DFT results

reaction [Ru(H2O)6]²⁺ ⇌ [Ru(OH)(H2O)5]⁺ + H⁺ in aqueous solution by ωB97M-V/SMD//B3LYP-D4 with 12 explicit outer waters (remark: this method missed its lab check; the method's mean absolute error on like measurements is 1.6 log units; a structure keeps a stray imaginary mode) -> pKa at 25 °C 8.5, standard Gibbs energy of reaction at 25 °C 48.7 kJ/mol